DFT results

Pd-Cu-Al compound PdCu$_2$Al$_3$ (space group P4/mmm)
functional: PBEsol
formation enthalpy: -0.44 eV/atom

TaTi3V6W2 (space group R-3m), R-3m order with 38% unlike pairs
functional: SevenNet-l3i5 (machine-learned potential)
formation enthalpy: -0.04 eV/atom

Fe-Pd-Ni compound Fe$_6$Pd$_5$Ni (space group Immm)
functional: MACE-MPA-0 (machine-learned potential)
formation enthalpy: -0.04 eV/atom

tungsten aluminum carbide W$_2$AlC (space group P6$_3$/mmc)
functional: PET-MAD-S 1.6 (machine-learned potential)
formation enthalpy: 0.01 eV/atom

cadmium zinc telluride Cd$_5$Zn$_2$Te$_7$ (space group R3m)
functional: PBEsol
formation enthalpy: -0.36 eV/atom

magnesium copper gallium selenide Mg$_2$CuGaSe$_4$ (space group Aem2)
functional: LDA
remark: doubtful: it includes the strain energy of another functional's geometry
formation enthalpy: -0.80 eV/atom

AsS$_2$ (space group Pa$\bar{3}$)
functional: MS0
remark: doubtful: it includes the strain energy of another functional's geometry
formation enthalpy: 0.32 eV/atom

gallium aluminum oxide Ga$_3$AlO$_6$ (space group Cmc2$_1$)
functional: MACE-MPA-0 (machine-learned potential)
formation enthalpy: -2.21 eV/atom

IBr$_3$ (space group P$\bar{1}$)
functional: r2SCAN
remark: doubtful: it includes the strain energy of another functional's geometry
formation enthalpy: -0.25 eV/atom

Au3Ag4 (space group Immm)
functional: PBEsol
formation enthalpy: -0.06 eV/atom

Mg$_2$Hg$_2$S$_3$Se (space group R3m)
functional: HSE06
remark: doubtful: it includes the strain energy of another functional's geometry
formation enthalpy: -0.85 eV/atom

LiIn$_2$AsS$_2$ (space group I$\bar{4}$m2)
functional: HSE06
remark: doubtful: it includes the strain energy of another functional's geometry
formation enthalpy: -0.80 eV/atom

InGa5PSb5 (space group P3m1)
functional: r2SCAN
formation enthalpy: -0.21 eV/atom

PbZnSn$_2$SeS$_3$ (space group Cm)
functional: LDA
remark: doubtful: it includes the strain energy of another functional's geometry
formation enthalpy: -0.50 eV/atom

K$_2$InSbI$_6$ (space group R3)
functional: r2SCAN
formation enthalpy: -1.07 eV/atom

La2Pt2Pd2P3 (space group I-4m2)
functional: optB88-vdW
remark: doubtful: it includes the strain energy of another functional's geometry
formation enthalpy: -1.16 eV/atom

iron manganese sulfide FeMn$_2$S$_4$ (space group C2/m)
functional: LDA
remark: doubtful: it includes the strain energy of another functional's geometry
formation enthalpy: -0.80 eV/atom

C$_{10}$H$_{12}$N$_2$Te$_4$ (space group P$\bar{1}$)
functional: rVV10
formation enthalpy: 0.06 eV/atom

LaPd4Zn (space group Cmmm)
functional: GAM
formation enthalpy: -0.60 eV/atom

zirconium cobalt platinum silicide ZrCo$_6$Pt$_4$Si$_2$ (space group P$\bar{6}$m2)
functional: PET-OMat-S (machine-learned potential)
formation enthalpy: -0.27 eV/atom

MgLi$_2$SiS$_4$ (space group I$\bar{4}$2m)
functional: MACE-MPA-0 (machine-learned potential)
formation enthalpy: -1.16 eV/atom

SrMg6Zn4 (space group P-6m2)
functional: PBEsol
formation enthalpy: -0.12 eV/atom

BeAg2SiS4 (space group P1, No. 1)
functional: PBEsol
formation enthalpy: -0.54 eV/atom

bismuth sulfide Bi$_3$S$_4$ (space group C2/m)
functional: vdW-DF-cx
formation enthalpy: -0.52 eV/atom

YPtAu4 (space group F-43m)
functional: PBEsol
formation enthalpy: -0.42 eV/atom

Na2Hg2GeSn (space group P-6m2)
functional: LDA
formation enthalpy: -0.27 eV/atom

In$_3$Ga$_3$NSb$_5$ (space group Pmm2)
functional: TPSS
remark: doubtful: it includes the strain energy of another functional's geometry
formation enthalpy: 0.18 eV/atom

Co-Rh compound Co$_3$Rh$_5$ (space group P4/mmm)
functional: BEEF-vdW
remark: doubtful: it includes the strain energy of another functional's geometry
formation enthalpy: 0.10 eV/atom

Ru-Al-Cu-Ni compound Ru$_6$Al$_4$CuNi (space group P3m1)
functional: HSE06
remark: doubtful: it includes the strain energy of another functional's geometry
formation enthalpy: -0.05 eV/atom

Hf$_2$AlC MAX phase
functional: optB86b-vdW
formation enthalpy: -0.76 eV/atom

PbGe$_3$Te$_4$ (space group R$\bar{3}$m)
functional: r2SCAN
formation enthalpy: -0.11 eV/atom

InGaAl5Sb7 (space group R3m, No. 160)
functional: PET-OMat-S (machine-learned potential)
formation enthalpy: -0.13 eV/atom